DFT results

a proton bound to N at the 180° domain wall on (21-30) in wurtzite AlN, an IDB* with a kink every 2½ cells, whose step moves those kinks, charge +1, one defect per 82 Å² of wall | PBEsol on r²SCAN+rVV10 geometries (remark: not checked against measurements; the defect partly reverses its neighbours; uncorrected for its images' field, which can attract the wall) | domain-wall binding energy of the defect (positive = bound): 0.548 eV | abs(ΔE) between the two domains: 0.000 eV